Simulation summary

r²SCAN+rVV10 predicts that t-HfO2 (space group P42/nmc) with 25% Zr placed in adjacent cation planes in turn, the planes perpendicular to b of the polar phase (fully relaxed Hf24Zr8O64 supercell) (remark: not checked against measurements) has a B_VRH of 206 GPa and a VRH shear modulus of 75 GPa.
r²SCAN-D4//ωB97X-D3(BJ) predicts that gaseous MoO2(NH2)⁻ (singlet, anion of: amidodioxomolybdenum) has a ΔE_elec(triplet − singlet) of 0.18 eV.
HSE06 ΔSCF on r²SCAN geometries gives a Ta interstitial (Ta(i)) in Si (charge -1, atom: Si with 4 Si at 2.34 to 2.42 Å and 1 Ta at 2.77 Å, 2.8 Å from the defect) (remark: such values missed their lab check; one k-point can split like atoms by about 0.3 eV; the frozen core may make Si's shifts 10 to 20% too large) a Si 2p BE shift vs. pristine crystal of -0.37 eV.
HISS predicts that H_i near the a-HfO2/a-InGaZnO4 interface (1.0 Å inside a-InGaZnO4 from interface 2, coordinated by 1 O (q = +1) or by 1 Hf and 1 In (q = -1)) (remark: one site in one model; one charge is only metastable; includes a wider rearrangement of the stack; the same calculation in HSE06 missed its lab check) has a defect level (+1/-1) above E_V of a-InGaZnO4 of 4.54 eV.
optB88-vdW on rev-vdW-DF2 geometries gives an ordered monolayer of the alkyne C20H38 (R-C≡CH → RCC* + ½ H2, R = octadecyl) on bare Mo(110) surface (molecular coverage 4.77 nm⁻², 1 per periodic cell) (remark: this kind of calculation missed its lab check; such changes were mostly too negative; noisy by about 0.05 eV) a work function shift relative to the uncoated surface of -0.82 eV.
RPBE on r²SCAN+rVV10 geometries predicts that an Zn adatom on suspended graphene with a V_4 vacancy (a C atom plus its three nearest neighbours) (remark: the same calculation in r2SCAN+rVV10 missed its lab check) has a binding energy at the global-minimum site with respect to the free atom, positive if bound of -0.12 eV and an energy at the most stable site relative to an adatom on the pristine sheet of 0.02 eV.
PBE0-D3(BJ)/SMD//B3LYP-D4 gives the aqueous cleavage of the Hf-O bond of Hf(OH)3-OAl(OH)2(H2O) (a cluster model of doped or mixed HfO2) by acid hydrolysis with H3O⁺ (1 M etchant, +3 explicit H2O, hydrolytic cleavage) (remark: this method missed its lab check; the metal has fewer neighbors than in many solids, so may react far more easily than its film; the metal may hold too few waters; ωB97M-V's barriers on metals are below measured ones; forms with a further bridge, which can be much lower, were left out) a ΔG‡ at 25 °C (maximum rise in G from the reactants or any prior minimum) of 48.9 kJ mol⁻¹ and a base-10 logarithm of the per-bond Eyring rate in s⁻¹ at 25 °C and an etchant concentration of 1 mol L⁻¹ of 4.2.
B2GP-PLYP-D3(BJ)//ωB97X-D3(BJ) predicts that gaseous AsCl2(OtBu) (name: (tert-butoxy)dichloroarsine) (remark: not checked against measurements; the ion is at best metastable) has an adiabatic IP of 9.47 eV.
optB88-vdW//rev-vdW-DF2 gives the reaction Sc(cyclo[CCHCHCHCH])* → Sc* + cyclo[CCHCHCHCH]* on Al/Sc-terminated Al3Sc(111) precovered with 13.8 Al per nm² (cell cross-section 1.16 nm^2) (remark: this method puts whole depositions too far uphill; the surface itself rearranges) a reaction energy relative to isolated adsorbed species, without coadsorbate interactions of 2.02 eV.
r²SCAN on HSE06 geometries gives a C–C defect pair (CO–CSi) in α-quartz SiO2 (charge -1, spin 1/2, about C1 symmetry, nucleus: Si with 4 O at 1.65 to 1.75 Å and 1 C at 2.08 Å, 2.08 Å from the atom with the most spin) (remark: this charge is never the stable one; the isotropic part lacks core polarization) a Fermi-contact hyperfine coupling a for silicon-29 of 29.4 MHz and a ²⁹Si dipolar hyperfine coupling T (A∥ = a_iso + 2T) of 1.04 MHz.
LAK on r²SCAN geometries gives an O atom (bonded to 2 Ga and 1 Zn; 3.02 Å from the defect) at an O vacancy holding one H (charge +1; as H on metal; the missing O was bonded to 3 Ga; nearest metals Ga at 1.7 Å, Ga at 2.7 Å, Zn at 3.2 Å, Ga at 3.3 Å and Zn at 3.5 Å) in amorphous In-Ga-Zn oxide (In:Ga:Zn = 1:2:1) (remark: such values missed their lab check; a learned potential made the glass; the sign means little, as η is near 1) a ¹⁷O NMR quadrupolar coupling parameter C_Q of -2.60 MHz.
LAK ΔSCF on r²SCAN geometries predicts that an O atom (bonded to 2 Zr at 2.00 to 2.20 Å and 1 W at 2.23 Å; 2.0 Å into the orthorhombic Hf0.5Zr0.5O2 from the electrode's outer plane that the polarization points towards) in a stack of orthorhombic Hf0.5Zr0.5O2 between W(001) electrodes with 6.0 more O per nm² (remark: atoms' shifts narrowly missed their lab check; one small model of the interface; the stack has a lower, rebuilt form; the oxide's binding energies are probably too high) has an O 1s core-electron binding energy (CEBE) from the Fermi level, with one-line calibration to experiment of 530.15 eV.
DFT (PBEsol) gives Y3Cu4Sn4 (Immm, no. 71) (r²SCAN geometry, a < b < c setting) an average carrier speed at the Fermi level of 6.28 ×10⁵ m/s.
RPBE predicts that the vacancy-mediated jump of one Nb solute atom into an adjacent vacant W site in W (Im-3m, no. 229) (hop length 2.74 Å, hop vector (0.5, 0.5, 0.5) in units of the lattice vectors a, b, c) (remark: not checked against measurements) has an energy barrier E_b of 1.40 eV.
transition-state theory on optB88-vdW//r²SCAN+rVV10 gives the reaction O-H* + MoO2Cl2 → O-MoO2Cl* + HCl at a full inhibitor layer of 1,3-diisopropylimidazol-2-ylidene (bound by IiPr → IiPr*; 0.9 per nm²) on OH-terminated amorphous Al2O3 (7.2 OH nm⁻²) (10 Pa gas pressure, 1.11 nm² cell) (remark: not checked against measurements; one patch of a glass that a learned potential made; the slab has a lower form; with estimated vibrations) an activation energy of the reaction from the adsorbed state, from the local Arrhenius slope at 400 °C of 0.71 eV, a log10 of the first-order rate constant for reaction of the adsorbed species, in s⁻¹, at 400 °C of 7.9, a base-10 logarithm of the reverse rate coefficient in s⁻¹ at 400 °C of 7.4, an Arrhenius-form activation energy for release of the gaseous product from the surface at 400 °C of 0.70 eV, a log10 of the first-order rate constant for desorption of the gaseous product in s⁻¹ at 400 °C of 9.9 and a lg of the reactive collision probability at the surface at 400 °C of 0.0.
r²SCAN+rVV10 predicts that rs-Al0.75Sc0.25N with 12.5% Zr and 4.17% charge-compensating vacancies on the cation sites (zero external stress, random alloy modelled by one Al28Sc12Zr6N48 SQS) has a unit-cell volume per cation site of 19.39 Å^3.